Simulation summary

[RPBE//rev-vdW-DF2] reaction Ni(CH2CHCH2)(Cp)* + H* → Ni(CH2CHCH2)* + CpH* on Al/Ni-terminated NiAl(110) precovered with 10.7 H per nm², supercell area of 0.94 nm² (remark: the layer rearranges into a higher form than its reference, and a lower one may exist; the path may rise further; only an estimate, as no saddle converged): energy barrier measured from the isolated adsorbed reactants = 1.58 eV
[PBEsol on HSE06 geometries] monoclinic ZrO2 (P21/c), Ti on Zr's site next to Y on Zr's site, charge 0, spin 1/2, about C1 symmetry, nucleus: O with 1 Ti at 2.07 Å and 3 Zr at 2.19 to 2.48 Å, 2.66 Å from the atom with the most spin (remark: a lower, rearranged state exists): ¹⁷O A_iso = -3.70 MHz, anisotropic ¹⁷O hyperfine coupling constant b (A∥ = a + 2b) = -5.37 MHz, ¹⁷O quadrupolar coupling constant CQ = -0.79 MHz, atomic spin population (Voronoi partitioning) = 0.033 electrons
[r2SCAN] a-GaZnO (Ga:Zn = 1:1), O atom (bonded to 1 Ga and 2 Zn; 3.68 Å from the defect) at an O vacancy (charge 0; the missing O was bonded to 3 Ga; nearest metals Ga at 1.6 Å, Ga at 1.7 Å, Ga at 2.4 Å, Zn at 3.0 Å and Zn at 3.4 Å) (remark: such values missed their lab check; a learned potential made the glass): ¹⁷O NMR quadrupolar coupling parameter C_Q = -4.35 MHz, quadrupolar asymmetry = 0.56
[r2SCAN on HSE06 geometries] orthorhombic disilicon dinitride oxide (Si2N2O) (Cmc21, orthorhombic), B_Si-C_N associate, charge -1, spin 1/2, about C1 symmetry, nucleus: O with 1 B at 1.49 Å and 1 Si at 1.59 Å, 2.56 Å from the atom with the most spin: ¹⁷O quadrupolar coupling constant CQ = -6.13 MHz, atomic spin population (Voronoi partitioning) = 0.031 electrons
[HSE06-D3(BJ)//r2SCAN+rVV10 with a ωB97M-V cluster correction] α-cristobalite SiO2(101) surface with 4.9 single silanol groups/nm², reaction Ge-O-H* + AlMe3 → Ge-O-AlMe2* + CH4 (next cycle's ligand exchange; following O-H* + GeCl4 → O-GeCl3* + HCl and then O-GeCl3* + H2O → O-GeCl2(OH)* + HCl and then O-GeCl2(OH)* + H2O → O-GeCl(OH)2* + HCl and then O-GeCl(OH)2* + H2O → O-Ge(OH)3* + HCl; the grafted Ge is bonded to one O of the surface), cell area 1.63 nm² (remark: r2SCAN+rVV10 missed its lab check on barriers): E_act (adsorbed reactants → TS) = 0.64 eV, E(TS) − E(separated reactants) = -0.56 eV, backward activation energy from the adsorbed product complex = 1.74 eV
[HSE06 on r2SCAN geometries] amorphous indium gallium zinc oxide with an atomic ratio of In:Ga:Zn = 3:2:1, In atom (with a share of the trapped electrons; neighbours O at 2.10, 2.28 and 2.33 Å; H at 1.86 Å; nearest metal Ga at 2.60 Å; 1.84 Å from the defect) at an O vacancy with one H 2.3 Å away (charge -1; as H on metal; the missing O was bonded to 2 In and 2 Ga; the metals nearest to the vacant site are In at 1.8 Å, Ga at 2.2 Å, In at 2.4 Å, Ga at 2.4 Å and In at 2.8 Å) (remark: such values missed their lab check, which had only other elements; a learned potential made the glass; metals trap two of the electrons, and in HSE06 such forms are almost never as stable as charge +1): ¹¹⁵In quadrupolar coupling constant C_Q = -397 MHz, quadrupolar asymmetry = 0.40
[ωB97M-V/SMD//B3LYP-D4 with no outer waters] [Fe(C2O4)(OH)(H2O)3]⁻ anion in water, octahedral, quintet, ligand bound by 2 carboxyl O; ligand, in any protonation state: oxalate: IAO charge on Fe = 1.39 e, oxalate group charge from IAO analysis = -1.79 e, ⟨q_IAO⟩ of the H₂O ligands = 0.07 e, hydroxide ligand IAO charge = -0.79 e, IAO charge on the most positive H = 0.427 e, net spin population (α − β) on Fe = 3.76
[PBEsol ΔSCF on r2SCAN+rVV10 geometries] clean Ru(0001) surface, C atom (in C2H6N; bonded to 3 H and N; one of 2 alike) of the adsorbed product of the step Hf(NMe2)4 → Hf(NMe2)3* + NMe2*, θ = 0.99 nm⁻² (remark: not checked against measurements; the product may have lower forms): core-level C 1s binding-energy shift (relative to C bonded to 3 H and N in gaseous Hf(NMe2)4, a mean over 8 such atoms, after adding the adsorbate-free surface's work function) = -0.52 eV
[r2SCAN] Ni at the Σ7 (321)[-111] symmetric tilt grain boundary in bcc Mo, most stable interstitial site, one solute atom per 0.93 nm² (remark: this method missed its lab check): impurity segregation energy with respect to the substitutional position in bulk Mo (negative = attractive) = -0.74 eV
[HSE06] (Sr, Ta)-codoped t-HfO2 (P42/nmc) with dopants on 6.25% and 12.5% of cation sites, respectively, fully relaxed, single Hf26Ta4Sr2O64 SQS (remark: not checked against measurements; the tetragonal cell is distorted, and is tetragonal only on average): calculated energy gap (counting any defect levels) = 5.12 eV
[ωB97M(2) with measured sublimation enthalpies and rev-vdW-DF2's formation energy of the solid] reaction 5 MoOCl4(g) + 13/2 Si2H6(g) → Mo5Si3(s) + 5 SiCl4(g) + 5 SiO(g) + 39/2 H2(g) (remark: the same calculation in ωB97M-V missed its lab check): 298 K reaction enthalpy = -16.51 eV
[LAK on r2SCAN geometries] amorphous indium gallium zinc oxide with an atomic ratio of In:Ga:Zn = 1:4:1, O atom (bonded to 3 Ga; 3.49 Å from the defect) at interstitial H (charge -1; as a hydroxyl; nearest metals Ga at 2.5 Å, Ga at 2.7 Å, In at 2.7 Å, In at 2.7 Å and Zn at 2.8 Å) (remark: such values missed their lab check; a learned potential made the glass; metals trap two of the electrons, and in HSE06 such forms are almost never as stable as charge +1; includes a lasting rearrangement of the glass): ¹⁷O NMR quadrupolar coupling parameter C_Q = 5.60 MHz
[optB86b-vdW] bilayer of GaSe-type GaInS2 (S-In-Ga-S from the bottom) on SnS2 sliding from AbC AbbA to AbC BccB stacking, sites labeled bottom to top, uppercase for anions and lowercase for cations, strained to the same lattice parameter (remark: not checked against measurements): lattice parameter a = 3.696 Å, Δ(V_vac,top − V_vac,bottom) = -3.0 mV, switchable 2D polarization (half the absolute change in out-of-plane dipole moment per unit area) = 0.013 pC/m, peak interlayer shear stress (out of AbC AbbA stacking) = 336 MPa
[r2SCAN] cubic AlGa3P4 (P-43m, cubic), point defect Nb_Al, ordered alloy: Bader charge of the Nb atom in charge state +2 = 1.61 e, Bader charge of the Nb atom in charge state +1 = 1.50 e, Bader charge of the Nb atom in charge state 0 = 1.34 e
[r2SCAN on r2SCAN+rVV10 geometries] 2H-WSe2 (P63/mmc) with V on 12.5% of the W sites (2.0×10²¹ cm⁻³), bulk layered crystal, periodic array of neutral dopants, at the undoped r2SCAN+rVV10 lattice, no spin-orbit coupling (remark: not checked against measurements): centroid of the minority-spin V d resonance in the conduction band, measured from the valence band maximum = 1.94 eV, bottom of the minority-spin V d level in the conduction band above the valence band edge = 1.39 eV, top of the minority-spin-channel V d band inside the conduction band, referenced to the VBM = 2.67 eV, degree of filling of the minority-spin vanadium d impurity level lying in the conduction band = 0.0 %, V site projection of the spin-minority V d-derived conduction-band state = 40 %
[r2SCAN] substitutional Sb on the Ru site in amorphous Ru80P20, mean across local environments, one per site (remark: not checked against measurements; a learned potential made the glass; some hops end in hardly any well; sites were chosen for an easy hop of the host's atom): energy barrier for hopping into an adjacent Ru vacancy = 0.63 eV